Computed values

gaseous MnCp(CO)2(PH3)⁺, doublet, cation of: dicarbonyl(cyclopentadienyl)(phosphine)manganese by ωB97X-D3(BJ) → center-to-ligand d$_{min}$(Mn–C) 1.878 angstrom, longest centre–ligand distance r$_{max}$(Mn–C) 2.166 angstrom, internuclear separation R(Mn–P) 2.297 angstrom, bond angle ∠(C–Mn–C) 87 °, angle at Mn between C and the center of the Cp ring 123 °, smallest carbon–manganese–phosphorus angle 94 °